Computed values

Formula	Case	Functional	Remark	Result
4H hexagonal NaNbO3	stress-free, space group Cc	r2SCAN+rVV10	not checked against measurements; functionals give different forms of the 4H hexagonal cell; the 4H hexagonal cell's phonons weren't tested	average bond length at the Na sites 2.370 angstrom; effective number of nearest neighbors around Na 5.1; average bond length at the Nb sites 1.944 angstrom; effective number of nearest neighbors around Nb 5
NaTaO3 in its perovskite form	(001) film at -3% biaxial strain, space group Pna21	r2SCAN+rVV10	not checked against measurements	average bond length at the Na sites 2.426 angstrom; shortest Na bond length 2.270 angstrom; effective number of nearest neighbors around Na 6.9; largest deviation of Na from its ideal lattice site 0.17 angstrom; average bond length at the Ta sites 1.962 angstrom; shortest Ta bond length 1.939 angstrom